Computed values

1. AuAgF (P3m1): DFT (r2SCAN) ω_p 4.65 eV, rms band velocity at the Fermi level 10.1 ×10⁵ m/s, electrical resistivity times electron MFP 23.8 ×10⁻¹⁶ Ω m², smallest intraband plasma frequency 2.27 eV, plasma frequency along the direction where it is highest 5.47 eV, resistivity scaling figure of merit ρλ for the best axis 17.3 ×10⁻¹⁶ Ω m²
2. Cr₂AlKO₈ (P3̄m1): DFT (r2SCAN) ΔE_f -2.22 eV/atom
3. AuPt₃Mg₄ (P4/mmm): DFT (r2SCAN) ρλ figure of merit along the worst transport axis 15.1 ×10⁻¹⁶ Ω m²
4. PtCaSb (P6̄m2): DFT (r2SCAN) lightness (L*) 68, CIE 1976 a* coordinate -4, b* coordinate in CIELAB colour space -1, CIELAB chroma C* 4